First-principles data

| crystal | case | theory | ¹⁴N isotropic hyperfine coupling constant [MHz] | dipolar hyperfine coupling T of ¹⁴N (A∥ = A_iso + 2T) [MHz] | CQ(¹⁴N) [MHz] | local spin population from Voronoi analysis [electrons] |
|---|---|---|---|---|---|---|
| beta-Si3N4 | Pt dopant on a Si site (Pt_{Si}), charge +1, spin 1/2, about Cs symmetry, nucleus: N with 2 Si at 1.74 Å and 1 Pt at 1.84 Å, 1.84 Å from the atom with the most spin | PBEsol on HSE06 geometries | 8.79 | 5.74 | -1.39 | 0.090 |